DFT results

We ran PBE0@PBE on the (100) face of Tl$_{2}$CdSnTe$_{4}$ (I$\bar{4}$2m, #121) (13.0 Å film) and found that its VBM depth below vacuum is 6.05 eV.
We ran DFT (LDA) on the (11$\bar{2}$0) face of Y$_{4}$AgHg$_{2}$In (R$\bar{3}$m, #166) (10.3 Å film) and found that its workfunction is 3.17 eV.
We ran DFT-r2SCAN on S$_\text{F}$ in cubic CaF$_{2}$ (1 in 32) and found that its total magnetization of the cell is 1 μ_B and its largest local spin magnetic moment μ$_{spin}$ is 0.609 μ_B.
We ran DFT (LDA) on the (110) face of 3C-SiC (12.4 Å film, hydrogen-capped) and found that its electron affinity χ is 3.43 eV.
We ran HSE03 on Ba$_{2}$HfZrO$_{6}$ (P4/mmm, #123) and found that its computed bandgap energy is 4.59 eV.
We ran DFT-PBE on the (110) surface of Mn2CoNi (P4/mmm) (4.0 Å film) and found that its density of electronic states g(E) within roughly 0.2 eV on either side of the Fermi level is 1.212 states/eV per atom, its spin polarization ratio near the Fermi energy is 26.21 % and its largest local spin magnetic moment μ$_{spin}$ is 3.422 μ_B.
We ran PET-OMAD-S (machine-learned potential) on the (100) face of In$_{2}$GaNAs$_{2}$ (Imm2, #44) (5.8 Å film) and found that its surface energy is 0.51 J/m^2.
When the (11-20) surface of GaAlNAs (R3m) (7.1 Å film) is calculated with DFT-PBE, the VBM depth below vacuum is 4.85 eV.
We ran DFT-PBE on the (100) face of VMnP (P4/nmm, #129) (3.5 Å film) and found that its net magnetic moment μ is 0.97 μB/atom.
When the (100) face of ordered AgCl$_{0.6}$Br$_{0.4}$ (Immm, #71) (7.8 Å film) is calculated with DFT-PBEsol, the average nearest-neighbor distance is 2.615 angstrom, the slab thickness between the outermost nuclei is 6.377 angstrom and the shortest interatomic distance d$_{min}$ is 2.570 angstrom.
We ran DFT-PBEsol on F$_\text{O}$ (site 2 of 3) in Li$_{3}$CrO$_{4}$ (Pmn2$_{1}$, #31) (12.5% F) and found that its lattice parameter a is 6.278 angstrom, its cell parameter along the b axis is 5.448 angstrom, its lattice constant c is 4.906 angstrom, its average distance from the dopant atom to the nearest neighboring atom is 1.906 angstrom and its lattice volume change on a per-atom basis is 0.826 %.
We ran DFT-r2SCAN on NaHg (Cmcm, #63) (remark: doubtful: it includes the strain energy of another functional's geometry) and found that its ΔE$_{f}$ is -0.27 eV atom⁻¹. In experiments on it, the formation enthalpy is -45.2 kJ/mol (298 K).
We ran DFT-PBE on Al$_{4}$AsP$_{2}$Sb (Pmm2, #25) (remark: doubtful) and found that its static dielectric constant is 11.7.
We ran DFT-PBEsol on Si6Ge3CSn2 (P1) and found that its G$_{H}$ is 48.62 GPa, its Young's modulus E in the Hill approximation is 121.7 GPa, its highest zone-center phonon frequency of the computed cell is 659.0 cm-1 and its enthalpy of mixing ΔH$_{mix}$ from the Cm end members Si$_{3}$Ge$_{2}$Sn and Si$_{3}$C$_{2}$Sn is 42.73 meV/atom.
When Sb substituting for Bi in BiSeI (Pnma) (1 in 8) is calculated with MACE-MPA-0 (machine-learned potential), the energy of substitution is 0.31 eV.
We ran r2SCAN+D4 on the (110) face of β-cristobalite SiO$_{2}$ (I$\bar{4}$2d, #122) (10.6 Å film) (remark: doubtful: it includes the strain energy of another functional's geometry) and found that its surface energy is 2.26 J/m^2. Experiment gives SiO2 (amorphous) a mean surface energy of 0.259 J/m² (296 K, surface enthalpy, dried precipitated silica gel, heat of solution calorimetry).
We ran DFT-PBE on the (100) face of Sr$_{2}$ZrSnO$_{6}$ (P4/mbm, #127) (8.7 Å film) and found that its average nearest-neighbor distance is 2.128 angstrom, its slab thickness between the outermost nuclei is 7.878 angstrom and its shortest interatomic distance d$_{min}$ is 1.934 angstrom.
When the (101) face of CuO (P4$_{2}$/mmc, #131) (5.0 Å film) is calculated with DFT-PBEsol, the workfunction is 5.63 eV. Measurements on CuO (C2/c) find a work function of 5.34 eV (photoemission).
We ran PBE+D3(BJ) on ordered W$_{0.8}$Mo$_{0.2}$S$_{2}$ (Cm, #8) and found that its volume per atom is 17.4 Å³ per atom.
We ran DFT-PBEsol on the (11-20) surface of Ga3AsSb2 (P3m1) (6.3 Å film) and found that its VBM depth below vacuum is 4.66 eV.
When CoPd$_{2}$Ni (R3m, #160) is calculated with DFT (LDA), the net magnetic moment μ is 0.79 μB/atom.
We ran DFT-PBE on CaFe$_{2}$PAs (I4mm, #107) and found that its ΔE$_{f}$ is -0.70 eV atom⁻¹.
We ran DFT-PBE on the (100) face of ordered Zr$_{0.5}$Ti$_{0.5}$O$_{2}$ (I$\bar{4}$m2, #119) (5.8 Å film) (remark: doubtful: it includes the strain energy of another functional's geometry) and found that its surface energy is 0.67 J/m^2.
When a sheet of SnGeBi4Te8 (C2/m) (2 layers) is calculated with PBE0@PBE, the electron affinity χ is 3.93 eV.